Computed values

Within r2SCAN+U, monoclinic Cu$_4$Co$_3$AlO$_8$ in P2/m is found to have a volumetric mass density of 6.17 g/cc and an energy above the lowest-energy combination of other phases of -4 meV per atom. rhombohedral GaAlTe$_2$ in R3m (temperature: 600, bands: hse06, carriers: holes, doping: 19) was studied in strained cells' levels (r2SCAN, without spin-orbit coupling), where its hole deformation potential equals 3.1 eV. orthorhombic TaNb$_2$Sn in Ama2 (spin-orbit: if heavy) was studied in Eliashberg theory (on r2SCAN's linear response, with PBEsol's spin-orbit correction), where its isotropic Migdal–Eliashberg critical temperature equals 16.4 K, its anisotropic Migdal–Eliashberg critical temperature T$_c$ (r²SCAN, SOC-corrected where applicable) equals 17.4 K, its electron-phonon coupling parameter λ$_{el}$-ph equals 1.55, its logarithmic moment ω$_{log}$ of the Eliashberg spectral function at the r2SCAN level, after any spin-orbit correction equals 12.0 meV, its γ (r2SCAN, with SOC correction if any) equals 28.22 mJ/(mol K²) and its clean-limit London penetration depth (r2SCAN, with any spin-orbit correction) equals 97 nm. In experiments on TaNb2Sn (Pm-3n), the superconducting temperature is 16.4 K. trigonal Ti$_3$Fe$_5$ZnSn$_3$ in P3m1 was studied in r2SCAN+rVV10, where its volumetric mass density equals 8.04 g/cc, its energy above the lowest-energy combination of other phases equals 96 meV per atom, its cohesive energy E$_c$ equals 4.41 eV per atom and its electronic density of states at the Fermi level N(E$_F$) equals 0.47 per eV per atom. The (10$\bar{1}$0) face of hexagonal TiSn in P6$_3$/mmc was studied in r2SCAN, where its work function equals 4.71 eV. monoclinic KNa$_3$Ca$_2$Si$_2$S$_8$ in P2 was studied in HSE06, where its formation enthalpy equals -1.42 eV per atom. Within r2SCAN, intrinsic part, bands filled at 300 K, monoclinic Sb$_4$As$_3$Se in Pm is found to have a σ$_{SH}$ (r2SCAN, spin ∥ spin current) of 348 ħ/e S/cm and a spin Hall conductivity σ$_{SH}$ from the r2SCAN meta-GGA of 256 ħ/e S/cm. Within r2SCAN, LiTaO2 in R3m is found to have a volume of 9.6 Å³ per atom. Within r2SCAN, the (111) face of orthorhombic Ta$_2$WRe in Cmmm is found to have a work function of 4.49 eV. Within vdW-DF3-opt2, Li4Bi3 in Immm is found to have a volumetric mass density of 6.91 g/cc, an energy above the lowest-energy combination of other phases of 31 meV per atom and an electronic density of states at the Fermi level N(E$_F$) of 0.31 per eV per atom. Within r2SCAN, Reuss's bound at 300 K, orthorhombic EuCuIn$_4$ in Cmcm is found to have a r2SCAN Reuss-averaged bulk modulus at 300 K of 50.3 GPa. cubic ThAu$_2$Sn in Fm$\bar{3}$m was studied in r2SCAN, with independent particles, where its k (film, λ = 193 nm) equals 1.79, its optical constant n of the film at a wavelength of 193 nm equals 1.53 and its thickness giving an optical density (OD) of 3 at a wavelength of 193 nm equals 61 nm. Y14Cu2P6S7 in R-3m was studied in r2SCAN, for the best-conducting or the mean polarisation, where its lowest plasmon energy (best-conducting or mean polarization) equals 1.96 eV. triclinic ThGe$_4$S$_6$ in P$\bar{1}$ was studied in HSE06, where its theoretical energy gap equals 2.12 eV. InBr3 in R-3m (temperature: 300) was studied in Boltzmann equation in PET-MAD, on a structure that the potential relaxed and DFT didn't, where its relative coherence contribution to the lattice thermal conductivity at 300 K (BTE, machine-learned potential) equals 27.99 %, its proportion of heat-carrying phonon scattering due to 4-phonon interactions at 300 K (Peierls-Boltzmann equation, machine-learning force field) equals 14.5 %, its phonon mean free path at 50% cumulative lattice thermal conductivity at 300 K (BTE, machine-learning potential) equals 40.2 nm, its a-axis lattice thermal conductivity at 300 K (BTE, machine-learned potential) equals 0.78 W/(m·K), its lattice thermal conductivity κ$_b$ at 300 K from BTE calculations with an ML potential equals 0.78 W/(m·K) and its phonon thermal conductivity along the c axis at 300 K from the BTE with an ML potential equals 0.40 W/(m·K). Within r2SCAN+U, LaLuTi2O7 in P21 is found to have a volumetric mass density of 6.53 g/cc and an energy above the lowest-energy combination of other phases of 40 meV per atom. Within r2SCAN+U, SrV10O15 in Cmce is found to have a compression modulus of 172 GPa. BiGa2O6 in P42/mnm was studied in r2SCAN (remark: the magnetic order is undecided), where its highest magnetic moment on any atom equals 0.20 Bohr magnetons, its spontaneous magnetization equals 0.11 T, its unsigned degree of spin polarisation at E$_F$ equals 98 % and its energy gain of the FM state over the most stable alternative spin configuration equals 4 meV per magnetic atom. monoclinic AuSbS$_2$ in C2/c was studied in r2SCAN, where its net magnetic moment μ equals 0.00 μ_B/atom. hexagonal Co$_2$Be$_6$B in P$\bar{6}$2m was studied in r2SCAN (remark: the magnetic order is undecided), where its net magnetic moment μ equals 0.00 μ_B/atom. rhombohedral CdGa$_4$P$_4$S in R3m was studied in r2SCAN, where its volume equals 21.1 Å³ per atom. orthorhombic NaGaAs$_4$ in Pnma (gap: G0W0, wavelength: 589, thickness: 30) was studied in G0W0@r2SCAN, where its theoretical G0W0 band gap used for the scissor correction of the spectrum equals 1.05 eV and its theoretical G₀W₀ quasiparticle band gap equals 1.05 eV. Within HSE06, rhombohedral Bi$_4$CuSnIr$_7$Se$_{11}$ in R3 is found to have a theoretical E$_g$^dir of 1.36 eV. Within r2SCAN+U, tetragonal Gd$_2$CuO$_4$ in I4/mmm is found to have a volumetric mass density of 8.20 g/cc and an energy above the lowest-energy combination of other phases of 8 meV per atom. Within HSE06, tetragonal SrLa$_2$Al$_2$O$_7$ in I4mm is found to have a theoretical energy gap of 4.38 eV. Within r2SCAN with the gap of HSE06, with independent particles, monoclinic FeOsAs$_4$ in P2/m is found to have a k (film, λ = 365 nm) of 1.38 and an optical constant n of the film at a wavelength of 365 nm of 4.83. chalcopyrite BeSiAs$_2$ was studied in Boltzmann equation in r2SCAN, where its proportion of κ$_L$ due to wave-like phonon tunnelling at 300 K (Boltzmann equation, r2SCAN) equals 0.37 %, its r2SCAN Boltzmann-transport lattice thermal conductivity anisotropy (highest/lowest direction) at 300 K equals 1.01, its minimum over directions of the lattice thermal conductivity κ$_l$ at 300 K from r2SCAN Boltzmann transport equals 123.16 W/(m·K), its mean relative phonon linewidth at 300 K (BTE, r2SCAN) equals 0.21 %, its average κ$_L$ at 300 K (BTE, r2SCAN) equals 123.68 W/(m·K) and its r²SCAN κ$_l$,avg at T = 300 K and grain size d = 20 nm equals 9 W/(m·K). chalcopyrite MgGeAs$_2$ (wavelength: 670, thickness: 2500, diameter: 30, bias: 5, gap: HSE06, bands: semilocal, shift: 0.11) was studied in HSE06, with r2SCAN's spin-orbit correction and a shift set by hand (remark: with an input set by hand), where its theoretical photodiode band gap equals 1.63 eV. Within LDA, monoclinic MgPdS$_2$ in C2/m is found to have a shear modulus μ of 28 GPa and an elastic modulus (E) of 76 GPa. Within r2SCAN, cubic Pt$_7$Si$_4$ in P$\bar{4}$3m is found to have a volume of 16.3 Å³ per atom. Within HSE06, Cu2GeO3 in Amm2 is found to have a theoretical energy gap of 1.89 eV. Within r2SCAN+rVV10, tetragonal SrO$_2$ in I4/mmm is found to have a volumetric mass density of 4.83 g/cc, an energy above the lowest-energy combination of other phases of -113 meV per atom and a cohesive energy E$_c$ of 4.71 eV per atom. Measurements on SrO2 (I4/mmm) find a density of 4.78 g/cm³ (tetragonal, 298 K).